First-principles data

* Hf₄AuSnN₂ (P-6m2, No. 187): r2SCAN+SOC (remark: doubtful: it includes the strain energy of another functional's geometry) ΔEf -1.16 eV atom⁻¹